- diffusion of the interstitial C along the coincidence interface of Si-terminated CoSi2(111) with β-Si3N4(0001), matched at 4:1 surface cells, rotated by 0°, Si3N4 strained by -1.2% and -1.2%: RPBE (remark: the same calculation in r2SCAN missed its lab check; an idealized interface; the defect's lowest form includes an antisite, and might come apart; some host atoms leave their sites in the lowest form; depends on the coverage, as the cell is narrow) segregation energy from the same defect in bulk CoSi2 (negative if bound) -0.92 eV